NiSi2, (335) facet, fluorite structure, unreconstructed, terrace ending in a whole Si-Ni-Si layer, vicinal to (111), lowest-energy edge termination in PBEsol at midway chemical potentials, whose least coordinated atom is Si with 5 neighbours, stoichiometric by RPBE on rescaled PBEsol geometries (remark: not checked against measurements) → vacuum work function 4.67 eV
NbSi2 (P6_422), (10-12) facet, outer planes as cut: Si2/Si/NbSi/Nb at depths of 0.0/0.5/0.9/1.3 Å by r2SCAN+rVV10//rev-vdW-DF2 (remark: not checked against measurements) → vacuum work function 4.93 eV; vs experiment: NbSi2 (P6222): work function 4.2 eV
Al3Sc (Pm-3m), (110) surface, outer planes as cut: Al2/AlSc/Al2/AlSc at depths of 0.0/1.4/2.9/4.3 Å by RPBE//rev-vdW-DF2 (remark: not checked against measurements) → vacuum work function 3.98 eV
Cu (Fm-3m), (701) facet, unreconstructed, vicinal to (100) by LDA on rescaled PBEsol geometries (remark: not checked against measurements) → vacuum work function 4.82 eV; vs experiment: Cu (Fm-3m): work function 4.65 eV (clean metal electrode)
NiSi (Pnma), (102) facet, outer planes as cut: Ni/Si/Ni/Si2 at depths of 0.0/0.5/0.6/0.9 Å, axes: 5.2 × 3.4 × 5.6 Å by r2SCAN+rVV10//rev-vdW-DF2 (remark: not checked against measurements) → vacuum work function 4.69 eV; vs experiment: NiSi (Pnma): work function 4.84 eV
TaSi2 (P6_422), (10-10) facet, outer planes as cut: Ta2/Si/Si2/Ta at depths of 0.0/0.8/1.4/2.1 Å by RPBE//rev-vdW-DF2 (remark: not checked against measurements) → vacuum work function 3.86 eV; vs experiment: TaSi2 (P6222): work function 4.71 eV (298 K)
RuAl (Pm-3m), (6 5 -1) free surface, unreconstructed, vicinal to (110) by PBEsol (remark: not checked against measurements) → vacuum work function 4.76 eV
Pd2Si (P-62m), (20-21) facet, outer planes as cut: Pd/Si/Pd/Pd2Si at depths of 0.0/0.1/0.4/0.5 Å by r2SCAN+rVV10//rev-vdW-DF2 (remark: not checked against measurements) → vacuum work function 4.93 eV; vs experiment: Pd2Si (P-62m): work function 5.1 eV (approximate mid-value of reported values)
RhSi (Pnma), (110) surface, outer planes as cut: Si/Rh2/Si/Si at depths of 0.0/0.5/1.0/1.4 Å, axes: 5.6 × 3.1 × 6.4 Å by r2SCAN+rVV10//rev-vdW-DF2 (remark: not checked against measurements) → vacuum work function 4.72 eV
Al3Ta (I4/mmm), (213) facet, outer planes as cut: Al/Al/Ta/Al at depths of 0.0/0.4/0.7/1.1 Å, axes: 3.8 × 3.8 × 8.6 Å by rev-vdW-DF2 (remark: not checked against measurements) → vacuum work function 4.35 eV; vs experiment: Al3Ta (phase not stated): work function 3 eV (1500 K, approximate)
Ru(0001) surface alloy with 25 at.% Ti in the outermost layer by r2SCAN+rVV10 (remark: the added element's arrangement is assumed) → vacuum work function 4.91 eV
HfSi (Pnma), (010) surface, axes: 6.9 × 3.8 × 5.2 Å by r2SCAN+rVV10//rev-vdW-DF2 (remark: not checked against measurements) → vacuum work function 3.70 eV